Computed values

According to r2SCAN+U, NiSeO4 in C2/c has a nearest-neighbour bond length d(Se–O) of 1.65 Å and a nearest-neighbour bond length d(Ni–O) of 1.99 Å.